DFT results

Within G0W0 from r2SCAN (with r2SCAN's spin-orbit coupling added), tetragonal TlInSe$_{2}$ is found to have a theoretical minimum direct band gap (G0W0+SOC) of 1.45 eV and a smallest vertical gap minus band gap by single-shot GW including spin-orbit effects of 0.00 eV.
Within G0W0 from r2SCAN (with r2SCAN's spin-orbit coupling added), β-quartz-type AlAsO$_{4}$ is found to have a theoretical minimum direct band gap (G0W0+SOC) of 8.12 eV and a smallest vertical gap minus band gap by single-shot GW including spin-orbit effects of 0.00 eV.